Simulation summary

We ran r2SCAN molecular dynamics on the recoil ejection of H2O from the surface of reconstructed amorphous SiO2 surface with free OH, with 2.8 HCl/nm² added (0 K, 1.45 nm² cell, one trajectory, 1.018 eV kick of H2O as one unit along the outward surface normal, not covalently bound, O 0.83 Å beneath the topmost atom) (remark: may be off, as the trajectory didn't conserve energy well; a learned potential made the glass) and found that its Δz of H2O at 133.3 fs is 3.52 angstrom and its Δz of H2O at 158.8 fs is 4.01 angstrom.